DFT results

Calculations on the complex formed by a Ca dopant on a Ga site and a Mn dopant on a Ga site in hexagonal GaN (charge 0, spin 3/2, about Cs symmetry, nucleus: Ga with 4 N at 1.92 to 1.97 Å, 3.23 Å from the atom with the most spin, mean of 2 alike) with hybrid DFT (HSE06) (remark: the isotropic part lacks core polarization) yield a gallium-69 contact hyperfine constant of 29.3 MHz and a b(⁶⁹Ga) (axial hf term, A∥ = a + 2b) of 1.87 MHz.
With DD-PBE0 on HSE06 geometries, we obtain for a Br dopant on an O site in monoclinic Ga2O3 (charge +2, spin 1/2, on the O site with 3 Ga at a mean 1.91 Å, about C1 symmetry, nucleus: Ga with 5 O at 1.90 to 2.07 Å and 1 Br at 2.49 Å, 3.83 Å from the atom with the most spin) (remark: this charge is never the stable one; the isotropic part lacks core polarization) a gallium-69 contact hyperfine constant of -9.14 MHz and a b(⁶⁹Ga) (axial hf term, A∥ = a + 2b) of 0.27 MHz.
With PBEsol on HSE06 geometries, we obtain for a Pt dopant on a Ga site in zinc-blende GaP (F-43m) (charge +1, spin 1, about Cs symmetry, nucleus: Ga with 4 P at 2.35 to 2.38 Å, 3.9 Å from the atom with the most spin) (remark: the ground state is unsure; the isotropic part lacks core polarization) a gallium-69 contact hyperfine constant of 39.5 MHz and a b(⁶⁹Ga) (axial hf term, A∥ = a + 2b) of 3.62 MHz.
With DD-PBE0 on HSE06 geometries, we obtain for As on Ga's site next to Ga on As's site in zinc-blende GaAs (F-43m) (charge +1, spin 1/2, about Cs symmetry, nucleus: Ga with 1 Ga at 2.39 Å and 3 As at 2.45 to 2.47 Å, 2.39 Å from the atom with the most spin) (remark: probably depends on the cell's size; sensitive to the k-mesh; rough, as it's sensitive to the k-mesh; the isotropic part lacks core polarization) a gallium-69 contact hyperfine constant of -43.7 MHz and a b(⁶⁹Ga) (axial hf term, A∥ = a + 2b) of -0.62 MHz.
With DD-PBE0 on HSE06 geometries, we obtain for a Mn dopant on a Ga site in InGaZnO4 (P2/m) (Ga and Zn ordered in rows, charge -1, spin 5/2, about Cs symmetry, nucleus: Ga with 5 O at 1.84 to 2.22 Å, 3.33 Å from the atom with the most spin, mean of 2 alike) (remark: the isotropic part lacks core polarization) a gallium-69 contact hyperfine constant of 8.87 MHz and a b(⁶⁹Ga) (axial hf term, A∥ = a + 2b) of 0.51 MHz.
With PBEsol on HSE06 geometries, we obtain for Ga on Al's site next to interstitial H in θ-Al2O3 (C2/m) (charge 0, spin 1/2, on the Al site with 4 O at a mean 1.77 Å, about C1 symmetry, nucleus: Ga with 4 O at 1.83 to 1.89 Å and 1 H at 1.97 Å, part of the defect, 1.97 Å from the atom with the most spin) (remark: this charge is never the stable one; the isotropic part lacks core polarization) a gallium-69 contact hyperfine constant of 116 MHz and a b(⁶⁹Ga) (axial hf term, A∥ = a + 2b) of 20.6 MHz.